r²SCAN+rVV10 run on PbCdSe2 [R3m] (remark: without LO-TO splitting) finished: highest phonon wavenumber at q = 0 (without LO–TO splitting) = 198 cm^-1
AFQMC run on CaPbTe2 [R-3m] finished: atomization energy per atom = 3.629 eV atom⁻¹
MACE-MPA-0 (machine-learned potential) run on Ge1 Pt4 Si1 [Imma, orthorhombic] finished: mean atomic volume = 15.7 A^3/atom
rigid-ion Morse (force field) run on pyrochlore Sc2Si2O7 [Fd-3m] (remark: without LO-TO splitting) finished: highest phonon wavenumber at q = 0 (without LO–TO splitting) = 935 cm^-1
DFT-PBEsol run on Ag2 Au1 Te4 Ti1 Tl1 [P-42m, tetragonal] (remark: doubtful) finished: average electronic part of the relative permittivity = 9.936, mean long-wavelength refractive index = 3.152
LAK run on Ca1 Ga1 Rh2 Si1 [I4mm, tetragonal] finished: mean atomic volume = 18.0 A^3/atom
DFT (LDA) run on Be4 Hg1 S1 Se4 [R3m, rhombohedral] finished: electron effective mass = 0.22 m0
DFT-r2SCAN run on Mo5 Ta1 [P4/mmm, tetragonal] finished: cell length a = 3.171 Å, cell length c = 9.539 Å, theoretical density = 11.44 g cm⁻³, average nearest-neighbor distance ⟨dNN⟩ = 2.737 Å
r²SCAN+rVV10 run on Cd3 Te4 Zn1 [I-42m, tetragonal] finished: calculated band gap = 1.21 eV
DFT-r2SCAN run on Sb3Se2 [R-3m], -2.4% biaxial strain in the (0001) plane finished: calculated band gap = 0.00 eV
DFT-r2SCAN run on Cu2 S2 Se2 Sn1 Zn1 [P-421m, tetragonal], 2/2 SL finished: theoretical density = 5.170 g cm⁻³, average nearest-neighbor distance ⟨dNN⟩ = 2.368 Å, cell length a = 5.548 Å, cell length c = 11.13 Å, mean S–neighbor distance (4 nearest neighbors) = 2.362 Å, mean Se–neighbor distance (4 nearest neighbors) = 2.454 Å
DFT-r2SCAN run on Ag1 La1 O1 [P4/nmm, tetragonal] finished: theoretical density = 6.804 g cm⁻³, average nearest-neighbor distance ⟨dNN⟩ = 2.588 Å, cell length a = 4.041 Å, cell length c = 7.853 Å, mean bond length between the Ag site and its 9 nearest neighbours = 3.303 Å
v2-sregTM run on Be1 Mg3 S3 Te1 [Cm, monoclinic] (remark: doubtful) finished: reciprocal of the direction-averaged inverse hole effective mass = 0.582 m0
HSE06+BSE run on LaYO3 [P2/m] finished: refractive index n at 589 nm with electron-hole interaction = 2.155
WC run on Ac1 Br2 I1 [Cmcm, orthorhombic] finished: calculated smallest direct gap = 2.927 eV
DFT-HSE06 run on Ca3 Li2 Sr1 [P4mm, tetragonal] finished: calculated band gap = 0.00 eV
AK13 run on zinc-blende InP [F-43m] finished: calculated band gap = 1.69 eV; vs experiment: band gap = 1.35 eV (cubic (-43m))
PET-MAD-S 1.6 (machine-learned potential) run on Ba2Zn2AsSbF2 [P4mm], -1.5% uniaxial strain along [100], other dimensions held finished: lowest zone-center optical phonon frequency (negative if imaginary) = 65.91 cm^-1
rMS-RPBEl run on Hf2NbCN2 [Imm2] finished: average DOS within approximately ±0.2 eV of the Fermi level = 0.306 states/eV per atom
r²SCANh run on Be1 Te4 Zn3 [P3m1, trigonal] finished: calculated smallest direct gap = 2.660 eV
HSE06+D3(BJ) run on N6 Zn1 [P21/c, monoclinic], +1.5% strain applied along the [010] axis finished: mean atomic volume = 14.0 A^3/atom
DFT-r2SCAN run on Cu2 P1 Sr1 [I-4m2, tetragonal] finished: phonon resistivity ρph perpendicular to c at T = 300 K = 70.52 μΩ cm, c-axis electron-phonon resistivity at 300 K = 57.42 μΩ cm, electron-phonon coupling constant λ = 0.703, electron mean free path at 300 K = 3.573 nm
mBEEF run on As1 Bi1 Hf1 [P4/nmm, tetragonal] (remark: doubtful) finished: average DOS within approximately ±0.4 eV of the Fermi level = 0.186 states/eV per atom
WC run on Al1 C1 Nb1 [P4/nmm, tetragonal] finished: average DOS within approximately ±0.2 eV of the Fermi level = 0.461 states/eV per atom
DFT-PBEsol run on Mg3 O4 V1 [P2/c, monoclinic], under biaxial strain of -3.6% in the (100) plane (remark: doubtful: two programs disagree under PBEsol) finished: E_strain = 28.12 meV/atom
DFT-PBEsol run on La3AuGa2 [P4/mmm], -2.25% biaxial strain in the (001) plane (remark: without LO-TO splitting) finished: highest phonon wavenumber at q = 0 (without LO–TO splitting) = 132 cm^-1
DFT-r2SCAN run on BaLaZn2Si2 [P-3m1], +2% biaxial strain in the (0001) plane, other dimensions held finished: lowest zone-center optical phonon frequency (negative if imaginary) = 69.64 cm^-1
DFT-r2SCAN run on Cs2NaInH6 [Fm-3m], at 3 GPa finished: lowest zone-center optical phonon frequency (negative if imaginary) = 86.46 cm^-1, average electronic part of the relative permittivity = 3.794, mean long-wavelength refractive index = 1.948, birefringence Δn (ne − no) = 0.000
AM05 run on NiAs-type aluminium arsenide [P63/mmc, hexagonal] finished: calculated band gap = 0.00 eV; vs experiment: AlAs (zincblende, F-43m): band gap = 2.23 eV (0 K)
DFT-r2SCAN run on CsTlI2 [R3m] finished: electron effective mass = 0.41 m0
N12 run on MnFeAgAl3 [I4/mmm] finished: total magnetic moment per atom = 0.33 μB per atom
DFT-HSE06 run on Ni1 Pt1 V6 [Pm-3, cubic] finished: calculated band gap = 0.00 eV